Calculated properties

SnSe2O6 (space group Pa-3), -1.5% uniaxial strain along [001] by r²SCAN => strain-induced change in total energy 0.438 meV per atom, σ_uniaxial (tensile > 0) -0.521 GPa
C14 TiZn₂, biaxially strained by +1.5% in the (0001) plane by PET-OMat-S (machine-learned potential) => strain-induced change in total energy 3.978 meV per atom, mean in-plane stress σ∥ (positive = tensile) 2.713 GPa
Ga4AlAs5 (space group I-4), -2.4% biaxial strain in the (001) plane, other dimensions held by PBEsol (remark: doubtful) => strain-induced change in total energy 14.26 meV per atom
Ru4Ge3Si (space group R3), -2.25% biaxial strain in the (0001) plane, other dimensions held by PBEsol => strain-induced change in total energy 24.05 meV per atom, mean in-plane stress σ∥ (positive = tensile) -12.60 GPa
CdSSeZn (space group #156), biaxially strained by -1.2% in the (0001) plane by SevenNet-0 (machine-learned potential) => strain-induced change in total energy 2.149 meV per atom, mean in-plane stress σ∥ (positive = tensile) -1.173 GPa
B20 MnSi, biaxially strained by -1.6% in the (001) plane by MACE-MPA-0 (machine-learned potential) => strain-induced change in total energy 7.336 meV per atom, mean in-plane stress σ∥ (positive = tensile) -6.328 GPa
AlGaInSb₃ (space group #44), biaxially strained by +2% in the (100) plane by PBE => strain-induced change in total energy 6.529 meV per atom, mean in-plane stress σ∥ (positive = tensile) 1.676 GPa
SeTeW, sheet, under an in-plane biaxial strain of +1.2% by rev-vdW-DF2 => strain-induced change in total energy 3.660 meV per atom, mean in-plane 2D stress (positive = tensile) 1.431 N/m